First-principles data

[r²SCAN] CoPtNi2 (P4mm), (110) face, 5.5 Å thick film: density of states within about 0.2 eV of the Fermi energy = 1.043 states/eV per atom, spin polarisation in the vicinity of the Fermi level = -71.23 %, largest single-site spin moment (m_max) = 2.173 μB
[WC] Sc3PdAl3Si2 (P-62m), (10-10) face, 11.4 Å thick film: density of states within about 0.2 eV of the Fermi energy = 0.333 states/eV per atom
[PBEsol] Mn3Co4Si (I4/mmm), Ni replacing Mn (site 1 of 2), site fraction 1/12: cell parameter a = 3.957 angstrom, unit cell dimension c = 11.14 angstrom, mean dopant-site bond length (CN = 8) = 2.394 angstrom, relative variation of the volume per atom = -0.269 %
[GAM] Ti4Pd4Au3 (I4/mmm), (001) face, 15.7 Å thick film (remark: doubtful: it includes the strain energy of another functional's geometry): surface formation energy = 1.65 J m⁻²
[PBEsol] Nb3AsTe3 (P6_3/m), Se replacing Te, site fraction 1/18: density of states within about 0.4 eV of the Fermi energy = 0.434 states/eV per atom
[r²SCAN] MnBi2Se4 (I4_1/amd), neutral Se-on-Bi antisite, 28-atom cell, chemical potentials of the pure elements (remark: doubtful: it includes the strain energy of another functional's geometry): formation energy = 2.35 eV
[PBEsol] Sn4SeSTe2 (Pm): CBM effective mass = 0.16 m_e
[r²SCAN] tetragonal yttrium disilicide: cell parameter a = 3.986 angstrom, unit cell dimension c = 14.49 angstrom [observed: a = 4.04, c = 13.42 Å (alpha-ThSi2 type)]
[HSE06] MgCd2STe2 (Cm), (010) face, 11.0 Å thick film: avg. NN distance rNN = 2.574 angstrom, slab thickness d between the centres of the outermost atoms = 9.523 angstrom, shortest interatomic distance = 2.365 angstrom
[LDA] ScCuOS (P4/nmm): directionally averaged hole effective mass (harmonic mean) = 0.687 m_e
[HSE06] ordered K1.25Li0.75O (P-43m) (remark: doubtful: the cell and its end members may not have kept one structure): ΔE_mix vs. Fm-3m Li2O and Fm-3m K2O = 345.6 meV/atom
[PBEsol] Li2O (Fm-3m), P substituting for Li, 1 in 32: energy of substitution = 4.76 eV
[PBEsol] TiNb2Ru6Al3 (Immm), (001) face, 12.9 Å thick film: work function Φ = 4.62 eV
[HSE06] Sc2NS (P63/mmc), neutral N vacancy, 32-atom cell, from the pure elements (remark: doubtful: it includes the strain energy of another functional's geometry): formation energy = 4.62 eV
[LDA] Ti3NiGe2Si2 (Pm), Ag substituting for Ni, 1 in 4 (remark: doubtful: it includes the strain energy of another functional's geometry): energy of substitution = 1.40 eV
[r2SCAN+D3(BJ)] Cd2HgS2Se (Imm2), (010) face, 8.4 Å thick film: surface formation energy = 0.45 J m⁻²
[r²SCAN] Ni2InTe (Pbcm): density of states within about 0.4 eV of the Fermi energy = 0.560 states/eV per atom
[HSE06] In2Al3P2As3 (C2), neutral P self-interstitial, 30-atom simulation cell: calculated largest eigenvalue gap in the neighborhood of the Fermi level = 0.781 eV, calculated energy gap between occupied and unoccupied states = 0.781 eV, M_tot per cell = 1 μB, largest single-site spin moment (m_max) = 0.292 μB
[PBEsol] AlBN2 (P-4m2), (100) face, 4.2 Å thick film: electron affinity χ = 4.36 eV
[HSE06] Hf2Ni (I4/mcm), (101) face, 10.0 Å thick film (remark: doubtful: it includes the strain energy of another functional's geometry): surface formation energy = 1.98 J m⁻²
[HSE06] Ta4FePt (P4/mcc), (101) face, 5.9 Å thick film: density of states within about 0.2 eV of the Fermi energy = 0.683 states/eV per atom
[PBEsol] YMn4Si2 (Cmmm), neutral Mn-on-Si antisite, 28-atom cell, chemical potentials of the pure elements: formation energy = 2.47 eV
[HSE06] Ag2S (P212121), (001) surface, 3.5 Å film: calculated E_gap = 1.24 eV [observed: bulk Ag2S (P21/c): band gap = 1.03 eV]
[r2SCAN+D3(BJ)] Cs2PdTeSe (Pmc2_1) (remark: doubtful: the cell and its end members may not have kept one structure): ΔE_mix vs. Pbam Cs2PdTe2 and Pbam Cs2PdSe2 = 5.871 meV/atom